N$_8$Sc$_5$Ti$_3$ (space group R$\bar{3}$m), In-for-Sc substitution (InSc) (site 1 of 3), with 20% indium; WC; density of states within about 0.4 eV of the Fermi level 0.278 states/eV per atom
Al$_3$As$_5$BGa (space group R3m); PBEsol (remark: without LO-TO splitting); highest zone-center phonon 632 cm⁻¹
HfPd5Cu2 (space group C2/m); LDA; density of states within about 0.4 eV of the Fermi level 0.275 states/eV per atom
PPt$_8$Y$_2$ (space group Cm), neutral missing Pt atom (VPt) (site 2 of 5), simulation box of 33 atoms; r2SCAN+SOC; density of states within about 0.4 eV of the Fermi level 0.465 states/eV per atom
PtS$_2$SnTe$_2$ (space group Imm2); r2SCAN; lattice constant a 7.662 Å; lattice constant b 7.844 Å; lattice constant c 10.66 Å
CsK$_2$O$_4$Os (space group I$\bar{4}$m2); HSE06; largest spin moment on one atom 0.690 μB
CdCl$_4$CuH$_8$O$_4$ (space group P$\bar{1}$), Br-for-Cl substitution (BrCl) (2-fold site), substituted fraction x = 1/12; PBEsol; largest spin moment on one atom 0.582 μB
AgCaCu$_2$Ni$_2$ (space group Imm2); SevenNet-0 (machine-learned potential); shear modulus (Hill average) 37.05 GPa; Young's modulus (Hill average) 98.88 GPa; energy of mixing from CaAgCu4 and CaAgNi4 in the F-43m structure -4.332 meV/atom; Poisson's ratio (Hill average) 0.335; longitudinal speed of sound in a polycrystal 4.503 km/s; transverse speed of sound in a polycrystal 2.245 km/s
ZrIn6 (space group Fm-3m), neutral In vacancy, 28-atom cell; r2SCAN; density of states within about 0.4 eV of the Fermi level 0.478 states/eV per atom
Al$_3$As$_6$Ga$_2$In (space group Pmm2); r2SCAN+D4; calculated widest gap near the Fermi level 1.287 eV; calculated gap between filled and empty levels 1.287 eV
Fe2Pd6Ag, (001) film, about 8 Å thick (on the ordered crystal's own axes), with Ni for the outermost Fe; HSE06; calculated band gap 0.00 eV
BaIn$_2$Ir (space group Cmcm), (001) face, 12.1 Å slab; r2SCAN; mean distance to the nearest neighbour 2.818 Å; distance between the film's outermost nuclei 10.91 Å; shortest distance between two atoms 2.669 Å
ZrTi2VN4 (space group R-3m); r2SCAN; density of states within about 0.4 eV of the Fermi level 0.496 states/eV per atom
Mo$_5$TiV$_6$ (space group Cmmm), (010) face, 6.5 Å slab; HSE06; calculated band gap 0.00 eV
CaO$_4$ (space group P2/m), (110) face, 9.1 Å slab; PBEsol; mean distance to the nearest neighbour 1.554 Å; distance between the film's outermost nuclei 8.561 Å; shortest distance between two atoms 1.253 Å
NiVO4 (space group C2/m), (110) surface, 10.5 Å film; CHGNet 0.3.0 (machine-learned potential); surface energy 0.30 J/m²
LaMg$_3$, (0001) film, ≈8 Å thick, La → Sc substitution at the outermost La sites; SCAN+rVV10 (remark: doubtful); density of states within about 0.2 eV of the Fermi level 1.001 states/eV per atom
Ga$_3$InSe$_3$Te (space group P3m1), Sb-for-Se substitution (SbSe) (site 2 of 3), substituted fraction x = 1/12; SevenNet-l3i5+D3(BJ) (machine-learned potential); substitution energy 1.25 eV
Hf6NO (space group R-3); HSE06; density of states within about 0.2 eV of the Fermi level 0.289 states/eV per atom
CeCoSb$_2$ (space group P4/nmm), (100) face, 4.3 Å slab; r2SCAN (remark: doubtful); work function 4.13 eV
La$_4$Pd$_4$SnZn$_3$ (space group Pm); PBEsol; longitudinal speed of sound in a polycrystal 3.721 km/s; transverse speed of sound in a polycrystal 1.657 km/s; elastic Debye temperature 200.5 K
TaNi2Al3 (space group P4/mmm); r2SCAN+rVV10; density of states within about 0.4 eV of the Fermi level 0.378 states/eV per atom
TeSe2 (space group C2), neutral Se vacancy, 24-atom cell, Te-rich; LDA (remark: doubtful: it includes the strain energy of another functional's geometry); formation energy 1.26 eV
Mg$_2$SiSnSr$_2$ (space group P2$_1$/m); r2SCAN-L (remark: doubtful: it includes the strain energy of another functional's geometry); formation energy -0.52 eV per atom